Calculated properties

[r²SCAN+U] Rb2MoF6 [#36]: computed electronic band gap = 2.0 eV
[r²SCAN+U] BaLaFeO4 [#107]: computed electronic band gap = 2.6 eV